compound, symmetry, case, theory, remark, result
Ba₈Bi₅Te, "I4̄, #82", "neutral interstitial carbon atom, 28-atom cell", optB88-vdW, "doubtful: the average over energy may be far from the value at the Fermi level itself, and can even change the other way", density of states N(E) averaged over approximately E_F ± 0.4 eV 0.387 states/eV per atom
In₂AlTe₄, "I4̄2m, #121", "neutral tellurium vacancy, 28-atom cell", hybrid DFT (HSE06), -, density of states N(E) averaged over approximately E_F ± 0.4 eV 0.212 states/eV per atom
HfTa₃C₂, "P6₃/mmc, #194", "neutral hafnium vacancy, 48-atom cell", DFT (r2SCAN), -, density of states N(E) averaged over approximately E_F ± 0.4 eV 0.510 states/eV per atom
Fe₅RhPt₂, "I4/mmm, #139", -, DFT (PBEsol), -, density of states N(E) averaged over approximately E_F ± 0.4 eV 1.182 states/eV per atom; spin polarization around the Fermi energy -16.43 %; maximum site-projected spin moment 2.770 Bohr magnetons
Sr₃Cu₄As₄, "P3̄m1, #164", "neutral strontium vacancy (site 2 of 2), 33-atom cell", optB86b-vdW, -, density of states N(E) averaged over approximately E_F ± 0.4 eV 0.414 states/eV per atom
Ta₂TiMo₅, "Fmmm, #69", -, DFT (PBEsol), -, density of states N(E) averaged over approximately E_F ± 0.4 eV 0.750 states/eV per atom
Mn₃CoSi, "P2₁3, #198", -, DFT (r2SCAN), -, density of states N(E) averaged over approximately E_F ± 0.4 eV 0.527 states/eV per atom; spin polarization around the Fermi energy -10.47 %; maximum site-projected spin moment 3.692 Bohr magnetons
Ga₆Al₂PNAs₆, "Amm2, #38", -, DFT (PBEsol), -, density of states N(E) averaged over approximately E_F ± 0.4 eV 0.049 states/eV per atom; enthalpy of mixing ΔH_mix from the Pmm2 end members Ga₃AlPAs₃ and Ga₃AlNAs₃ -3.318 meV per atom
L12 CoPt₃, -, "beryllium-for-cobalt substitution, 1 in 8", hybrid DFT (HSE06), -, density of states N(E) averaged over approximately E_F ± 0.4 eV 0.562 states/eV per atom; spin polarization around the Fermi energy -1.86 %; maximum site-projected spin moment 2.519 Bohr magnetons
Zr₅TiC₆, "C2/m, #12", -, hybrid DFT (HSE06), -, density of states N(E) averaged over approximately E_F ± 0.4 eV 0.107 states/eV per atom
PdCuSn, "I4/mmm, #139", "neutral copper on the tin site, 30-atom cell", DFT (PBEsol), -, density of states N(E) averaged over approximately E_F ± 0.4 eV 0.392 states/eV per atom
ScPtZn, "Cmcm, #63", "neutral zinc self-interstitial, 36-atom cell", DFT (r2SCAN), -, density of states N(E) averaged over approximately E_F ± 0.4 eV 0.432 states/eV per atom